## CsIO3 (space group R3m)
r2SCAN results
density: 4.96 g/cm³
energy above competing phases: -84 meV/atom
cohesive energy: 3.11 eV/atom
measured: CsIO3 (monoclinic): density = 4.85 g/cm³

## ordered K₀.₅Na₀.₅BO₂ (space group R32)
r2SCAN results
density: 2.42 g/cm³
energy above competing phases: 31 meV/atom
cohesive energy: 5.63 eV/atom

## ThSi₄O₁₀ (space group P4/ncc)
r2SCAN results
density: 3.64 g/cm³
energy above competing phases: 138 meV/atom
cohesive energy: 6.66 eV/atom

## RbRh₂P₂ (rubidium rhodium phosphide) (space group P4/mmm)
r²SCAN+rVV10 results
density: 5.89 g/cm³
energy above competing phases: 339 meV/atom
cohesive energy: 4.41 eV/atom
states at Fermi level: 0.46 per eV per atom

## NaBeF₃ (sodium beryllium fluoride) (space group Cc)
r²SCAN+rVV10 results
density: 2.49 g/cm³
energy above competing phases: 38 meV/atom
cohesive energy: 4.85 eV/atom

## ThGeTeO₇ (space group R3m), spin-paired calculation
r2SCAN results
density: 3.75 g/cm³
cohesive energy: 5.18 eV/atom

## KZn₂(BO₃)Cl₂ (space group R32)
r2SCAN results
density: 2.67 g/cm³
energy above competing phases: -13 meV/atom
cohesive energy: 4.39 eV/atom

## V₂MoO₈ (vanadium molybdenum oxide) (space group Pmn2₁)
r2SCAN results
density: 3.74 g/cm³
energy above competing phases: 50 meV/atom
cohesive energy: 5.70 eV/atom

## Zn₂In₂S₅ (zinc indium sulfide) (space group R3m)
r²SCAN+rVV10 results
density: 4.41 g/cm³
energy above competing phases: 86 meV/atom
cohesive energy: 3.45 eV/atom

## NaScIn₂Cl₆ (sodium scandium indium chloride) (space group Fm3̄m)
r²SCAN+rVV10 results
density: 3.20 g/cm³
energy above competing phases: 17 meV/atom
cohesive energy: 3.68 eV/atom

## NiTe (nickel telluride) (space group R3̄m)
r²SCAN+rVV10 results
density: 7.37 g/cm³
energy above competing phases: 26 meV/atom
cohesive energy: 3.89 eV/atom
states at Fermi level: 0.68 per eV per atom
measured: NiTe (P63/mmc): cohesive energy = 660 kJ/mol (heats of formation); NiTe (imgreite, P63/mmc): density = 8.47 g/cm³ (calculated from X-ray cell)

## Ca-Cu-Al compound CaCu₄Al (space group Cmmm)
PBEsol results
density: 5.89 g/cm³
states at Fermi level: 0.50 per eV per atom

## cubic perovskite CsYbF₃
r²SCAN+rVV10 results
density: 6.35 g/cm³
energy above competing phases: -9 meV/atom
cohesive energy: 4.78 eV/atom
states at Fermi level: 0.29 per eV per atom

## ordered InGa₀.₅Al₀.₅O₃ (space group Cm)
r2SCAN results
density: 5.81 g/cm³
cohesive energy: 5.08 eV/atom

## LiCaSb (lithium calcium antimonide) (space group P4/nmm)
r²SCAN+rVV10 results
density: 3.78 g/cm³
energy above competing phases: 24 meV/atom
cohesive energy: 3.30 eV/atom

## SrPb₂S₃ (strontium lead sulfide) (space group P3̄m1)
r2SCAN results
density: 6.11 g/cm³
energy above competing phases: 17 meV/atom
cohesive energy: 3.97 eV/atom